Simulation summary

crystal; system; functional; remark; initial-state Zn 1s binding-energy shift (relative to its element's mean in the defect-free film) [eV]; initial-state Zn 1s binding-energy shift (relative to the same atom without the defect) [eV]
non-crystalline InGaZnO4 formed by cooling at 3 kelvin per picosecond; "Zn atom (bonded to 4 O; 2.27 Å from the defect) at interstitial H (charge -1; as H on metal; nearest metals In at 1.8 Å, Zn at 1.9 Å, Zn at 2.1 Å, Zn at 2.3 Å and In at 3.2 Å)"; r²SCAN; "not checked against measurements; a learned potential made the glass; usually not the lowest form at this charge; includes a lasting rearrangement of the glass; without the cell's charged background, about 0.2 eV higher per unit of positive charge; with the core hole its sign may differ"; 0.00; -0.13
amorphous indium gallium zinc oxide with an atomic ratio of In:Ga:Zn = 2:1:1; "Zn atom (bonded to 5 O; 3.20 Å from the defect) at interstitial H (charge -1; as H on metal; nearest metals Zn at 1.7 Å, Zn at 1.7 Å, In at 2.5 Å, Ga at 3.0 Å and Zn at 3.2 Å)"; r²SCAN; "not checked against measurements; a learned potential made the glass; usually not the lowest form at this charge; without the cell's charged background, about 0.2 eV higher per unit of positive charge; with the core hole its sign may differ"; -0.21; 0.07
amorphous indium gallium zinc oxide with an atomic ratio of In:Ga:Zn = 1:1:2; "Zn atom (bonded to 5 O; 2.00 Å from the defect) at an O vacancy holding one H (charge -1; as H on metal; the missing O was bonded to 2 In and 2 Zn; nearest metals In at 1.7 Å, Zn at 1.9 Å, Zn at 2.0 Å, Zn at 2.6 Å and Zn at 3.3 Å)"; r²SCAN; "not checked against measurements; a learned potential made the glass; it may ionize in a larger cell; metals trap two of the electrons, and in HSE06 such forms are almost never as stable as charge +1; includes a lasting rearrangement of the glass; without the cell's charged background, about 0.2 eV higher per unit of positive charge; with the core hole its sign may differ"; 0.17; 0.00
amorphous indium gallium zinc oxide with an atomic ratio of In:Ga:Zn = 4:2:3; "Zn atom (bonded to 4 O; 2.46 Å from the defect) at interstitial H (charge +1; as a hydroxyl; nearest metals Zn at 2.5 Å, In at 2.6 Å, Ga at 2.6 Å, In at 3.3 Å and Ga at 3.4 Å)"; r²SCAN; "not checked against measurements; a learned potential made the glass; includes a lasting rearrangement of the glass; without the cell's charged background, about 0.2 eV higher per unit of positive charge; with the core hole its sign may differ"; 0.21; -0.14